[rev-vdW-DF2] a 4-atom Al cluster on α-cristobalite SiO2(101) with 2.4 OSiMe3 and 2.4 OH per nm², lowest form found, unreacted with the surface (remark: the same calculation in r2SCAN+rVV10 missed its lab check; may include a change of the surface itself; an atom lies within the surface; includes the cost of raising sunken adatoms to the surface; rests on an intact structure that is metastable against reacting with the surface): binding energy per atom against isolated adatoms (positive if bound) = 0.92 eV, energy to detach one atom as an isolated adatom = 1.64 eV
[r2SCAN+rVV10] Sb_3/1T-PtSe2 (monolayer), most stable configuration found, no reaction with the surface (remark: this method missed its lab check; the intact adatom is only metastable): binding energy per atom against isolated adatoms (positive if bound) = 1.41 eV, energy to detach one atom as an isolated adatom = 2.11 eV
[RPBE] a 4-atom Zn cluster on Cu(111), lowest form found, unreacted with the surface (remark: the same calculation in r2SCAN+rVV10 missed its lab check; a larger cell may hold a lower, longer shape): binding energy per atom against isolated adatoms (positive if bound) = -0.01 eV, energy to detach one atom as an isolated adatom = -0.10 eV, energy per atom relative to the bulk metal = 0.03 eV, binding energy per atom against free atoms (positive if bound) = 0.71 eV, energy to split into adsorbed clusters of 2 and 2 atoms = 0.10 eV
[rev-vdW-DF2] a 2-atom Fe cluster on a free monolayer of MoS2, with one top S in 16 missing, lowest form found, unreacted with the surface (remark: the same calculation in r2SCAN+rVV10 missed its lab check; each separated part has a vacancy of its own; its magnetic state differs between methods): binding energy per atom against isolated adatoms (positive if bound) = -0.30 eV, energy to detach one atom as an isolated adatom = -0.61 eV
[RPBE] Ru_3 on TiN(111):NH, with NH in all sites of the next N layer, most stable configuration found, no reaction with the surface (remark: the same calculation in r2SCAN+rVV10 missed its lab check; a much lower form counts as reacted only by a slightly stretched bond; the intact adatom is only metastable; rests on an intact structure that is metastable against reacting with the surface; an idealized termination): binding energy per atom against isolated adatoms (positive if bound) = 0.37 eV, energy to detach one atom as an isolated adatom = 1.17 eV
[r2SCAN+rVV10] Fe cluster of 5 atoms on the Si(111) surface, each top Si site bearing a single CH3, most stable configuration found, no reaction with the surface (remark: this method missed its lab check; may include a change of the surface itself; an atom lies within the surface; the lowest form lies wholly beneath the top layer; the flat form isn't level): binding energy per atom against isolated adatoms (positive if bound) = 0.22 eV, energy to detach one atom as an isolated adatom = 0.34 eV, energy per atom relative to the bulk metal = 1.45 eV, binding energy per atom against free atoms (positive if bound) = 3.43 eV, energy to split into adsorbed clusters of 3 and 2 atoms = 0.45 eV
[rev-vdW-DF2] adsorbed tungsten cluster of 2 atoms on clean GaAs(110), energetically lowest form found, including reactive binding to the surface (remark: the same calculation in r2SCAN+rVV10 missed its lab check; may include a change of the surface itself; an atom lies within the surface; it reacts with the surface, and a lower structure may well be missing): binding energy per atom against isolated adatoms (positive if bound) = 0.62 eV
[HSE06+D3(BJ)//r2SCAN+rVV10] a 6-atom Sn cluster on monolayer 1T-SnS2, lowest form found, unreacted with the surface (remark: the same calculation in r2SCAN+rVV10 missed its lab check): binding energy per atom against isolated adatoms (positive if bound) = 0.67 eV, binding energy per atom against free atoms (positive if bound) = 2.96 eV, energy to split into adsorbed clusters of 4 and 2 atoms = 1.66 eV
[rev-vdW-DF2] adsorbed Sn4 cluster on otherwise adsorbate-free wurtzite ZnO(10-10), most stable configuration found, no reaction with the surface (remark: the same calculation in r2SCAN+rVV10 missed its lab check; rests on an intact structure that is metastable against reacting with the surface): binding energy per atom against isolated adatoms (positive if bound) = 0.63 eV, energy to detach one atom as an isolated adatom = 0.61 eV
[HSE06+D3(BJ)//r2SCAN+rVV10] Ru_4 cluster on the clean m-WO3(001) surface, most stable configuration found, no reaction with the surface (remark: the same calculation in r2SCAN+rVV10 missed its lab check; the program warned about an electronic state; the flat form isn't level): binding energy per atom against isolated adatoms (positive if bound) = 0.56 eV, binding energy per atom against free atoms (positive if bound) = 3.46 eV, energy to split into adsorbed clusters of 2 and 2 atoms = 1.77 eV
[r2SCAN+rVV10] Ta_4 cluster adsorbed on Rh(111), most stable configuration found, no reaction with the surface (remark: this method missed its lab check; the slab's magnetism may be an artefact): binding energy per atom against isolated adatoms (positive if bound) = -0.24 eV, energy to detach one atom as an isolated adatom = -0.09 eV, energy per atom relative to the bulk metal = 0.46 eV, binding energy per atom against free atoms (positive if bound) = 7.85 eV, energy to split into adsorbed clusters of 2 and 2 atoms = -0.10 eV
[PBEsol] 2-atom Mo cluster on hydroxylated monoclinic HfO2(-111), with 2.3 terminal OH and 2.3 bridging OH per nm², most stable configuration found, no reaction with the surface (remark: the same calculation in r2SCAN+rVV10 missed its lab check; the intact adatom is only metastable; a cluster changed between flat and heaped in this method): binding energy per atom against isolated adatoms (positive if bound) = 1.50 eV, energy to detach one atom as an isolated adatom = 2.99 eV
[rev-vdW-DF2] a 3-atom Rh cluster on bare hexagonal La2O3(0001), lowest form found, unreacted with the surface (remark: the same calculation in r2SCAN+rVV10 missed its lab check): binding energy per atom against isolated adatoms (positive if bound) = 0.85 eV, energy to detach one atom as an isolated adatom = 1.51 eV, energy per atom relative to the bulk metal = 2.59 eV, binding energy per atom against free atoms (positive if bound) = 3.52 eV
[PBEsol] adsorbed indium cluster of 5 atoms on clean InP(110), most stable configuration found, no reaction with the surface (remark: the same calculation in r2SCAN+rVV10 missed its lab check; the flat form isn't level): binding energy per atom against isolated adatoms (positive if bound) = 0.35 eV, energy to detach one atom as an isolated adatom = 0.48 eV, binding energy per atom against free atoms (positive if bound) = 2.48 eV, energy to split into adsorbed clusters of 3 and 2 atoms = 0.66 eV
[RPBE] Nb_6 on θ-TaN(0001) terminated by 1 ML NH at the next N sites, most stable configuration found, no reaction with the surface (remark: the same calculation in r2SCAN+rVV10 missed its lab check; a larger cell may hold a lower, longer shape; rests on an intact structure that is metastable against reacting with the surface; a cluster came too near its periodic image; an idealized termination): binding energy per atom against isolated adatoms (positive if bound) = 0.11 eV, energy per atom relative to the bulk metal = 1.87 eV, binding energy per atom against free atoms (positive if bound) = 4.52 eV, energy to split into adsorbed clusters of 4 and 2 atoms = 1.05 eV, energy to split into adsorbed clusters of 3 and 3 atoms = 2.63 eV
[r2SCAN+rVV10] Al_3/1T-HfS2 (monolayer), most stable configuration found, no reaction with the surface (remark: this method missed its lab check; the flat form isn't level): binding energy per atom against isolated adatoms (positive if bound) = 0.03 eV, energy to detach one atom as an isolated adatom = 0.24 eV, energy per atom relative to the bulk metal = 1.32 eV, binding energy per atom against free atoms (positive if bound) = 2.42 eV